First-principles data

crystal & symmetry & method & reflectance (450 nm) [%] & reflectance (550 nm) [%] & reflectance (633 nm) [%] & reflectance (650 nm) [%] \\
\hline
Y$_2$Hf$_2$Sn$_2$N & #139 & DFT (r2SCAN) & 45 & 50 & 49 & 49 \\
Zr$_3$Ni$_2$Zn$_3$ & #189 & DFT (r2SCAN) & 56 & 55 & 57 & 57 \\
La$_3$Pt$_4$Si$_2$ & #12 & DFT (r2SCAN) & 39 & 47 & 56 & 57 \\
LiPaIr & #129 & DFT (r2SCAN) & 44 & 44 & 43 & 43 \\